| formula | space group | case | method | remark | result |
|---|---|---|---|---|---|
| solid Al2Co(acac)4(OiPr)4 | - | molecular crystal, space group C2/c, 2 formula units per primitive cell | rev-vdW-DF2 | this method missed its lab check on differences between like compounds; this functional's sublimation energies depend on the pseudopotentials | static sublimation energy (no vibrations) 193.0 kJ/mol; sublimation enthalpy at 298 K (estimated as the static energy minus 2RT) 188.0 kJ/mol; energy to separate the crystal into unrelaxed molecules 201.3 kJ/mol; energy change of a free molecule on relaxing from its shape in the crystal -8.4 kJ/mol |
| a 6-atom Co cluster on bare hexagonal La2O3(0001) | - | unreacted with the surface | HSE06+D3(BJ)//r²SCAN+rVV10 | the same calculation in r2SCAN+rVV10 missed its lab check | energy of the heaped or upright form less the flat-lying form 0.63 eV |
| RhSi | Pnma | Ga interstitial (Ga_i) | r2SCAN meta-GGA | not checked against measurements; it pushes an atom of Si off its site | solution energy (against bulk Ga) 2.31 eV |
| rutile SnO2 | - | Sb-In pair (Sb_Sn–In_Sn), charge +1, spin 1/2, about Cs symmetry, nucleus: Sn with 6 O at 2.01 to 2.17 Å, 2.17 Å from the atom with the most spin | r²SCAN on HSE06 geometries | the isotropic part lacks core polarization | isotropic ¹¹⁹Sn hyperfine coupling a 120 MHz; axial ¹¹⁹Sn hyperfine coupling b (A∥ = a + 2b) 4.84 MHz |
| amorphous In-Ga-Zn oxide (In:Ga:Zn = 5:1:3) | - | O atom (bonded to 3 In and 1 Zn; 2.70 Å from the defect) at an O vacancy holding one H (charge -1; as H on metal; the missing O was bonded to 3 In and 1 Zn; nearest metals In at 1.6 Å, In at 2.0 Å, Zn at 2.1 Å, In at 2.7 Å and In at 3.4 Å) | LAK on r²SCAN geometries | such values missed their lab check; a learned potential made the glass; it may ionize in a larger cell; metals trap two of the electrons, and in HSE06 such forms are almost never as stable as charge +1; the sign means little, as η is near 1 | quadrupole coupling C_Q of ¹⁷O 2.41 MHz |
| third intermediate in the aqueous cleavage of the Si-N bond of Si(NH2)2(OH)-NH2 (a cluster model of silicon nitride) by acid hydrolysis with H3O⁺ | - | 3 further explicit waters, etchant at 1 mol/L, associative path; at this point: adduct | ωB97M-V/SMD//B3LYP-D4 | - | Si-N Wiberg bond order (bond to the leaving group) 0.46; intrinsic atomic orbital charge on the central Si 1.80 e; intrinsic atomic orbital charge on the leaving N -0.77 e |
| α-cristobalite SiO2(101) surface with 4.9 single silanol groups per nm² | - | band of the bend of OH bonded to Si (mixed with the Si-O stretch of OH bonded to Si; motion of the slab's own bonds; the higher in wavenumber of 2 such; 2 modes per cell) at the reacting site before the step O-SiMe3* + SiCl4 → O-SiCl3* + SiMe3Cl (earlier: SiMe3(NMe2) binds at O-H and loses NMe2 as HNMe2), 1.6 nm² cell | r²SCAN+rVV10 | such values missed their lab check in r2SCAN+rVV10 | harmonic wavenumber (intensity-weighted mean) 976 cm-1 |
| rutile TiO2 supercell (8 formula units) containing 2 oxygen vacancies and 2 Sr substituting for Ti | - | lowest arrangement found, stress-free, space group P1, the ideal rutile cell's axes a ≤ b | DFT-LDA | the same calculation in r2SCAN+rVV10 missed its lab check; the rutile cell is probably only metastable; the rutile cell is partly reconstructed; functionals give different forms of the rutile cell; undoped rutile TiO2 comes out much too soft | soft-mode share of the ionic permittivity along b 0.11 |
| N_O near the a-HfO2/a-InGa3Zn2O8 interface | - | 1.9 Å into the amorphous HfO2 from interface 1, at a site bonded to 3 Hf + 1 Zn, Fermi level at the VBM of amorphous InGa3Zn2O8, against N2 molecules and O2 molecules | r2SCAN meta-GGA | one site in one model; not checked against measurements | formation energy (charge 0) 5.23 eV; formation energy (charge -1) 6.59 eV |
| decomposition of adsorbed Zn(C2H5)2Cl to adsorbed Zn(C2H5)Cl and adsorbed C2H5 on the W(110) surface | - | - | harmonic transition-state theory on r²SCAN+rVV10//rev-vdW-DF2 | the same calculation in rev-vdW-DF2 missed its lab check on barriers; a bond is so stretched that an adsorbate may be little more than its pieces; the path may not begin at the reactant's pose; a reactant or product has no intact minimum; further bonds break past the saddle | log10 of the forward rate constant in s⁻¹ (200 °C) 12.1; log10 of the forward rate constant in s⁻¹ (300 °C) 12.1; log10 of the forward rate constant in s⁻¹ (400 °C) 12.1 |
| Y,V co-doped antipolar orthorhombic Pbca HfO2 with 9.38% Y and 9.38% V on the cation sites | - | stress-free, one quasi-random Hf26Y3V3O64 cell | r²SCAN+rVV10 | not checked against measurements | shortest edge of the pseudocubic cell 4.984 Å; middle edge of the pseudocubic cell 5.050 Å; longest edge of the pseudocubic cell 5.212 Å |
| gas-phase ion-pair formation e⁻ + SbH2(OtBu) → SbH2⁻ + OtBu⁺ (rearranged) + e⁻ | - | - | B2GP-PLYP-D3(BJ)//ωB97X-D3(BJ) | not checked against measurements | thermochemical threshold energy at 0 K 7.36 eV |
| Sn_3 cluster on the clean ZrN(100) surface | - | lowest form found, unreacted with the surface | DFT (PBEsol) | the same calculation in r2SCAN+rVV10 missed its lab check | binding energy per atom against isolated adatoms (positive if bound) 0.00 eV; energy to detach one atom as an isolated adatom -0.03 eV |
| hexagonal BN | - | Si-O pair (Si_B–O_N), at the measured lattice, charge 0 | r2SCAN meta-GGA | such values missed their lab check, which had only other elements | initial-state B 1s binding-energy shift from the perfect crystal (mean over 2 atoms 1.9 Å from the defect's centre) 1.33 eV; initial-state B 1s binding-energy shift from the perfect crystal (mean over 2 atoms 2.7 Å from the defect's centre) -0.02 eV; initial-state B 1s binding-energy shift from the perfect crystal (mean over 2 atoms 3.3 Å from the defect's centre) -0.17 eV; initial-state B 1s binding-energy shift from the perfect crystal (one atom 3.6 Å from the defect's centre, the lower in value of 2 sorts there) 0.03 eV; initial-state B 1s binding-energy shift from the perfect crystal (one atom 3.6 Å from the defect's centre, the higher in value of 2 sorts there) 0.40 eV |
| the aqueous conversion of [Ce(NO3)(H2O)7]²⁺ (tricapped trigonal prismatic, doublet, ligand bound by 2 O) to [Ce(NO3)(H2O)7]²⁺ (square antiprismatic, doublet, ligand bound by 1 O) | - | ligand, in any protonation state: nitrate | ωB97M-V/SMD//B3LYP-D4 with 12 explicit outer waters and a learned potential's vibrations | not checked against measurements; unsure by about 10 kJ/mol | standard Gibbs energy change at 25 °C 33.0 kJ/mol |
| a-In-Zn-O (cation ratio In:Zn = 5:1) | - | O atom (bonded to 4 In; 3.81 Å from the defect) at interstitial H (charge +1; as a hydroxyl; nearest metals Zn at 2.3 Å, In at 2.4 Å, In at 2.4 Å, In at 2.6 Å and In at 3.7 Å) | LAK on r²SCAN geometries | such values missed their lab check; a learned potential made the glass | quadrupole coupling C_Q of ¹⁷O 1.41 MHz |
| CH2C(O)CCO adsorbed on Ir(211) precovered with 3.7 O per nm² | - | 1.09 nm² cell | optB88-vdW//rev-vdW-DF2 | the same calculation in rev-vdW-DF2 missed its lab check on clean surfaces | formation energy (against CH4(g), H2O(g) and H2(g)) 5.45 eV; change in adsorption energy from the clean surface (positive if weaker) 0.98 eV |
| Pca2₁ ZrO2 with 6.25% La on cation sites, compensated by vacancies on 1.56% of O sites | - | (001) film at +1% biaxial strain, one quasi-random Zr30La2O63 cell, uniform polarization reversal with oxygen crossing the cation planes, through Pbcm | r²SCAN+rVV10 | this method missed its lab check; real films switch at far lower fields | intrinsic coercive field from the path's steepest slope (forward) 14.1 MV/cm; intrinsic coercive field from the path's steepest slope (backward) 13.7 MV/cm |
| MoP | P-6m2 | isolated 0.65 nm thick (11-20) slab, 4 atomic layers, with 5.6 F atoms/nm² adsorbed in an ordered layer on the top face | r2SCAN meta-GGA | - | relaxed interlayer spacing (layers 1 and 2 from the top) 1.596 Å; relaxed interlayer spacing (layers 2 and 3 from the top) 1.594 Å; relaxed interlayer spacing (layers 3 and 4 from the top) 1.549 Å |
| the reaction CH3OH* → CH2OH* + H* on Mo(110) precovered with 1.8 CH2CHCHCH2 per nm² | - | 1.12 nm² cell | r²SCAN+rVV10//rev-vdW-DF2 | the same calculation in rev-vdW-DF2 missed its lab check on clean surfaces' barriers; the layer has a lower arrangement that the search missed | activation barrier from the adsorbed reactant 0.78 eV; reverse activation barrier from the separately adsorbed products 1.67 eV; energy of the transition state less that on the clean surface, both relative to the gas 0.20 eV |
| single In adatom at a close-packed step of fcc Co(100) | - | - | transition-state theory on RPBE | the same calculation in r2SCAN+rVV10 missed its lab check on barriers; only a scale, as the barrier is under 3 kT | rate per path of hopping along the step's foot (250 °C) 7.4e+10 s⁻¹; rate per path of hopping along the step's foot (400 °C) 1.4e+11 s⁻¹ |
| OH-terminated α-Al2O3(0001) with 15.3 bridging OH nm⁻² | - | band of the Al-O stretch of OH bonded to two Al (3 modes per cell) at the reacting site after the step O-H* + HfI4 → O-HfI3* + HI, 1.4 nm² cell | DFT (PBEsol) | not checked against measurements; the product may have lower forms; less sure, as it couples to atoms that were held; rough, from few k-points | infrared intensity (per cell, summed over both in-plane directions) 410 km/mol |
| wurtzite AlN | P6_3mc | Li-C pair (Li_Al–C_N), charge -2, spin 1/2, about C3v symmetry, nucleus: Al with 4 N at 1.83 to 1.91 Å, 4.88 Å from the atom with the most spin, mean of 3 alike | PBEsol on HSE06 geometries | the isotropic part lacks core polarization | isotropic ²⁷Al hyperfine coupling a 3.65 MHz; axial ²⁷Al hyperfine coupling b (A∥ = a + 2b) 0.57 MHz |
| bixbyite-structure Y2O3(111) surface hydroxylated with 3.1 bridge-bonded OH per nm² | - | reaction OH* + aniline → NHPh* + H2O (surface group's replacement), 1.94 nm² cell | rev-vdW-DF2//r²SCAN+rVV10 | not checked against measurements; a higher saddle may lie on the way; the path ends above the lowest product, and the step's own rise may be far lower; the product isn't quite the equation's | overall barrier (largest rise from any state to a later one, desorption included) 1.99 eV |